Calculated properties

compound  space group  case  theory  result
CNiV  Pmma  -  DFT-r2SCAN  density ρ 7.08 g/cm3; energy above the convex hull of competing phases 69 meV atom⁻¹; cohesive energy 5.98 eV per atom; DOS at the Fermi level 0.84 per eV per atom
GeSe6Si2  P-4n2  -  r2SCAN+rVV10  density ρ 4.28 g/cm3; energy above the convex hull of competing phases 24 meV atom⁻¹; cohesive energy 3.74 eV per atom
AlAs2Y  P3m1  -  r2SCAN+rVV10  density ρ 4.54 g/cm3; energy above the convex hull of competing phases 266 meV atom⁻¹; cohesive energy 4.51 eV per atom
AlDy2FrO5  R-3c  -  DFT-r2SCAN  density ρ 7.92 g/cm3; energy above the convex hull of competing phases 148 meV atom⁻¹
Cu3GaO6  C2/m  -  DFT-r2SCAN  density ρ 5.86 g/cm3; energy above the convex hull of competing phases 77 meV atom⁻¹; cohesive energy 4.07 eV per atom; DOS at the Fermi level 0.06 per eV per atom
CaO4SrTi  P4/nmm  -  r2SCAN+rVV10  density ρ 4.41 g/cm3; energy above the convex hull of competing phases 48 meV atom⁻¹; cohesive energy 6.33 eV per atom
Pd13Te2  P-1  -  DFT-r2SCAN  density ρ 11.44 g/cm3; energy above the convex hull of competing phases 19 meV atom⁻¹; cohesive energy 4.00 eV per atom; DOS at the Fermi level 0.66 per eV per atom
BeCN2  P63cm  -  r2SCAN+rVV10  density ρ 2.53 g/cm3; cohesive energy 5.94 eV per atom
Au2RuSe3  P21  -  r2SCAN+rVV10  density ρ 9.79 g/cm3; energy above the convex hull of competing phases 271 meV atom⁻¹; cohesive energy 3.77 eV per atom
F6LaMn  P42/m  -  r2SCAN+U  density ρ 4.84 g/cm3; energy above the convex hull of competing phases 53 meV atom⁻¹
CrPdSe3  P-3  -  r2SCAN+rVV10  density ρ 6.53 g/cm3; energy above the convex hull of competing phases 42 meV atom⁻¹; cohesive energy 3.81 eV per atom; DOS at the Fermi level 0.37 per eV per atom
Bi2Ge2Hg  P21/m  -  r2SCAN+rVV10  density ρ 8.83 g/cm3; energy above the convex hull of competing phases 50 meV atom⁻¹; cohesive energy 2.74 eV per atom; DOS at the Fermi level 0.18 per eV per atom
B2MgO6Zr  R-3  -  DFT-r2SCAN  density ρ 3.91 g/cm3; energy above the convex hull of competing phases 16 meV atom⁻¹; cohesive energy 6.72 eV per atom
BaGa5Si3  P21/m  no spin  DFT-r2SCAN  density ρ 4.81 g/cm3; cohesive energy 3.58 eV per atom; DOS at the Fermi level 0.179 per eV per atom
Ge2O5Ti2  C2/m  -  r2SCAN+U  density ρ 3.79 g/cm3; energy above the convex hull of competing phases 245 meV atom⁻¹
Fe3HfNbW  R3m  -  DFT-r2SCAN  density ρ 11.55 g/cm3; energy above the convex hull of competing phases 83 meV atom⁻¹; cohesive energy 5.86 eV per atom; DOS at the Fermi level 0.71 per eV per atom